Within MS2, cubic Hf₃ZrCN₃ [Pm-3m] is found to have a density of states within about 0.4 eV of the Fermi level of 0.280 states/eV per atom.
tetragonal PdAg₈ [I4/mmm] was studied in HISS, where its density of states within about 0.4 eV of the Fermi level equals 0.170 states/eV per atom.
monoclinic Zr₅C₃N₂ [C2/m] was studied in r²SCAN+SOC, where its density of states within about 0.4 eV of the Fermi level equals 0.225 states/eV per atom.
orthorhombic La₂Pd₄Sn₃Ge [C222] was studied in DFT-PBEsol, where its density of states within about 0.4 eV of the Fermi level equals 0.572 states/eV per atom.
Neutral tungsten on the selenium site (site 2 of 2) in hexagonal NbW₃S₄Se₄ [P-6m2] (cell size N_atoms = 36) was studied in TM, where its density of states within about 0.4 eV of the Fermi level equals 0.300 states/eV per atom.
Neutral cobalt on the niobium site in rhombohedral NbW₂Mo₃Co₇ [R3m] (cell size N_atoms = 52) was studied in DFT-PBEsol, where its density of states within about 0.4 eV of the Fermi level equals 1.201 states/eV per atom, its spin polarisation near the Fermi level equals -6.17 %, its net spin moment of the cell equals 9.219 μB and its largest spin moment on one atom equals 0.992 μB.
orthorhombic Sc₂Se [Pnma] was studied in HSE12, where its density of states within about 0.4 eV of the Fermi level equals 0.533 states/eV per atom.
Within rMS-RPBEl, a neutral phosphorus vacancy (site 3 of 4) in rhombohedral Au₄AlP₁₀ [R3m] (cell size N_atoms = 30) is found to have a density of states within about 0.4 eV of the Fermi level of 0.196 states/eV per atom.
A neutral palladium vacancy in cubic Ta₃Pd [Pm-3n] (cell size N_atoms = 32) was studied in DFT-PBEsol, where its density of states within about 0.4 eV of the Fermi level equals 0.962 states/eV per atom.
Within DFT (LDA), a neutral rhodium vacancy (next to 11 Pt and 1 Rh) in orthorhombic Rh₃Pt₁₃ [Amm2] (cell size N_atoms = 32) is found to have a density of states within about 0.4 eV of the Fermi level of 1.558 states/eV per atom.
Within N12, carbon substituting for nitrogen (next to 3 Mo and 3 W) in hexagonal WMo₂CrN₄ [P-6m2] (substitution level 1/16) is found to have a density of states within about 0.4 eV of the Fermi level of 0.552 states/eV per atom.
Copper substituting for nickel (site 1 of 3) in orthorhombic Zr₈Ni₃Au [C222] (substitution level 1/9) was studied in DFT-PBEsol, where its density of states within about 0.4 eV of the Fermi level equals 1.160 states/eV per atom.
orthorhombic HfNb₂TiO₈ [Imm2] was studied in DFT-PBEsol, where its density of states within about 0.4 eV of the Fermi level equals 0.558 states/eV per atom.
Within r²SCAN+SOC, aluminum substituting for zinc in hexagonal La₆CoZn₂ [P-62m] (substitution level 1/6) is found to have a density of states within about 0.4 eV of the Fermi level of 1.137 states/eV per atom.
Within DFT-r2SCAN, neutral fluorine at an interstitial site in orthorhombic manganese dioxide [Pnnm] (cell size N_atoms = 24) is found to have a density of states within about 0.4 eV of the Fermi level of 0.070 states/eV per atom, a spin polarisation near the Fermi level of 26.82 %, a net spin moment of the cell of 1.001 μB and a largest spin moment on one atom of 2.724 μB.
Within DFT-PBEsol, titanium substituting for tantalum (site 3 of 3) in rhombohedral Ta₅NbN₃ [R3] (substitution level 1/20) is found to have a density of states within about 0.4 eV of the Fermi level of 0.404 states/eV per atom.